Computed values

Within DFT (LDA), ordered MoVS1.5Te2.5 in P3m1, #156 is found to have a N(E) within ~0.4 eV of EF of 0.443 states/eV per atom, a spin polarization P close to the Fermi level of -9.35 % and a highest spin magnetic moment among all atomic sites of 0.475 Bohr magnetons.
Within hybrid DFT (HSE06), Sb substituting for Te (site 2 of 2) in KZrTe2 in R3m (1 in 14) is found to have a N(E) within ~0.4 eV of EF of 0.409 states/eV per atom.
Within DFT (r2SCAN), Li substituting for Mg (13-fold site) in Mg6YAg4 in P-6m2 (1 in 18) is found to have a N(E) within ~0.4 eV of EF of 0.400 states/eV per atom.
Within BEEF-vdW, Al substituting for Ni in NiCo2O4 in I41/amd (1 in 4) is found to have a N(E) within ~0.4 eV of EF of 0.428 states/eV per atom, a spin polarization P close to the Fermi level of -75.69 %, a total spin magnetic moment of the cell of 5.002 Bohr magnetons and a highest spin magnetic moment among all atomic sites of 1.305 Bohr magnetons.